DFT results

tin diselenide, two-dimensional structure; DFT-r2SCAN; average nearest-neighbor distance: 2.716 Å; thickness between the outermost atoms: 3.146 Å; cell parameter a: 3.834 Å; ⟨d_NN⟩ (Se site, 3-fold coordination): 2.716 Å
In2AlAs3 (space group Imm2), on the lattice of In2AlP3; DFT-r2SCAN; average nearest-neighbor distance: 2.432 Å; ⟨d_NN⟩ (As site, 4-fold coordination): 2.493 Å
WMoO5 (space group Amm2, no. 38), -1.5% biaxial strain in the (100) plane, other dimensions held; DFT-PBE; average nearest-neighbor distance: 1.893 Å; smallest first-neighbour distance of molybdenum: 1.872 Å; distance from Mo to its farthest first-shell neighbor: 2.174 Å
Pb2MgMoO6 (space group I4/m, no. 87), -3% biaxial strain in the (001) plane, other dimensions held; DFT-PBE; average nearest-neighbor distance: 2.062 Å; smallest first-neighbour distance of molybdenum: 1.909 Å; distance from Mo to its farthest first-shell neighbor: 1.948 Å
SnTe, sheet, +1.5% uniaxial strain in its plane, at right angles to a shortest lattice vector; DFT-PBEsol; average nearest-neighbor distance: 2.883 Å; thickness between the outermost atoms: 3.127 Å; smallest first-neighbour distance of tin: 2.883 Å; distance from Sn to its farthest first-shell neighbor: 3.185 Å; resulting in-plane strain in the transverse direction: -0.828 %
Cd4PTe2Br (space group Pmm2, no. 25), +2.4% uniaxial strain along [100], other dimensions held; DFT-PBE; average nearest-neighbor distance: 2.671 Å; smallest first-neighbour distance of tellurium: 2.787 Å; distance from Te to its farthest first-shell neighbor: 2.994 Å
In4As3Sb (space group Cm), +1.6% uniaxial strain along [100], other dimensions held; DFT-PBEsol; average nearest-neighbor distance: 2.672 Å; smallest first-neighbour distance of indium: 2.632 Å; distance from In to its farthest first-shell neighbor: 2.831 Å
ZrTiGe2Si2 (space group C2, no. 5), +3% biaxial strain in the (001) plane, other dimensions held; DFT-r2SCAN; average nearest-neighbor distance: 2.664 Å; smallest first-neighbour distance of silicon: 2.651 Å; distance from Si to its farthest first-shell neighbor: 3.432 Å
Sr2HfTiO6 (space group Amm2, no. 38), -2.4% biaxial strain in the (001) plane, other dimensions held; DFT-PBEsol; average nearest-neighbor distance: 2.052 Å; smallest first-neighbour distance of oxygen: 1.857 Å; distance from O to its farthest first-shell neighbor: 2.017 Å
CuS (space group Fm-3m), on the lattice of CuSe; DFT-PBEsol; average nearest-neighbor distance: 2.526 Å; ⟨d_NN⟩ (S site, 6-fold coordination): 2.526 Å
C40 chromium disilicide, +2.4% uniaxial strain along [0001], other dimensions held; DFT-PBEsol; average nearest-neighbor distance: 2.496 Å; smallest first-neighbour distance of silicon: 2.495 Å; distance from Si to its farthest first-shell neighbor: 2.524 Å
Cd2HgZnSe4 (space group Cm, no. 8), +2% biaxial strain in the (001) plane, other dimensions held; DFT-PBE; average nearest-neighbor distance: 2.618 Å; smallest first-neighbour distance of mercury: 2.744 Å; distance from Hg to its farthest first-shell neighbor: 2.752 Å